Calculated properties

| Crystal | Case | Method | Remark | Infrared intensity lost (per cell, as that of one line of the same height) [km/mol] |
|---|---|---|---|---|
| amorphous SiO2 slab bearing 4.1 OH per square nanometer of surface | loss peak (mostly the O-H stretch of hydrogen-bonded OH bonded to Si) in the infrared difference spectrum (after less before, reacting groups only, field normal to the surface, 20 cm-1 line width) of the step O-H* + SiMe3(OEt) → O-SiMe2(OEt)* + CH4, supercell cross-section 1.5 nm² | r2SCAN+rVV10 | not checked against measurements; one small patch, and a learned potential made the glass; the product may have lower forms | 12 |